{"compound": "LaAlTeO₆", "space_group": "P-31c", "method": "r²SCAN+rVV10", "mean electron effective mass [m_e]": 0.73}
{"compound": "LiZnBeAlS4", "space_group": "I-4", "method": "r²SCAN, without spin-orbit coupling, over all directions", "mean electron effective mass [m_e]": 0.42}
{"compound": "SrGa4O7", "space_group": "C2/c", "method": "r²SCAN", "mean electron effective mass [m_e]": 0.38}
{"compound": "LiGaAl2O2N2", "space_group": "P21", "method": "r²SCAN", "mean electron effective mass [m_e]": 0.36}
{"compound": "zircon-type YAsO4", "space_group": "I41/amd", "method": "HSE06 with spin-orbit coupling where it matters, over all directions", "mean electron effective mass [m_e]": 0.48}
{"compound": "BaAl₄O₇", "space_group": "Pmn2₁", "method": "HSE06 with spin-orbit coupling where it matters, over all directions", "mean electron effective mass [m_e]": 0.42}
{"compound": "As2S3", "space_group": "Ia-3", "method": "r²SCAN+rVV10, without spin-orbit coupling, over all directions", "mean electron effective mass [m_e]": 0.87}
{"compound": "CaGaAl₃O₇", "space_group": "C2", "system": "carriers: electrons", "method": "HSE06 with spin-orbit coupling where it matters, over all directions", "mean electron effective mass [m_e]": 0.44}
{"compound": "SbO(AsO₄)", "space_group": "Pnma", "method": "r²SCAN+rVV10", "mean electron effective mass [m_e]": 0.34}
{"compound": "TiSn₂O₆", "space_group": "P4₂/mnm", "method": "r²SCAN", "mean electron effective mass [m_e]": 1.06}
{"compound": "GeO(SeO₄)", "space_group": "C2/c", "method": "HSE06 with spin-orbit coupling where it matters, over all directions", "mean electron effective mass [m_e]": 0.43}
{"compound": "Mg₇Zn₅O₁₂", "space_group": "P4/mmm", "method": "HSE06 with spin-orbit coupling where it matters, over all directions", "mean electron effective mass [m_e]": 0.31}